formula, case, method, remark, result
free-standing (201) slab of antipolar orthorhombic (Pbca) HfO₂ with 8 cation layers, "10.0 x 5.2 x 5.0 Å reference cell for hkl, uncovered surfaces", r2SCAN+rVV10, not checked against measurements, "ECN of cation layer 1 from each surface, averaged over the two sides 4.9; ECN of cation layer 2 from each surface, averaged over the two sides 6.6; ECN of cation layer 3 from each surface, averaged over the two sides 6.9; ECN of cation layer 4 from each surface, averaged over the two sides 6.8"
a free-standing (101) film of 3 cation layers cut from monoclinic (P21/c) Hf0.5Zr0.5O2, "Hf and Zr in alternate planes, bare", r2SCAN+rVV10, "not checked against measurements; the film left that phase as it relaxed, and what it became depends on the search", effective coordination number (ECoN) of cation layer 1 from the higher-vacuum-level surface 4.5; effective coordination number (ECoN) of cation layer 2 from the higher-vacuum-level surface 5.0; effective coordination number (ECoN) of cation layer 3 from the higher-vacuum-level surface 4.6
free-standing (001) slab of polar orthorhombic (Pca21) ZrO₂ with 6 cation layers, "27 Å² surface cell with NH occupying 2 of the O sites on each side, polar along [001], faces identified by polarization as cut", r2SCAN+rVV10, "not checked against measurements; the film left that phase as it relaxed, and what it became depends on the search", "effective coordination number in cation layer 1, counted from the positively polarized surface 4.9; effective coordination number in cation layer 2, counted from the positively polarized surface 6.4; effective coordination number in cation layer 3, counted from the positively polarized surface 6.6; effective coordination number in cation layer 4, counted from the positively polarized surface 6.6; effective coordination number in cation layer 5, counted from the positively polarized surface 6.4; effective coordination number in cation layer 6, counted from the positively polarized surface 4.9"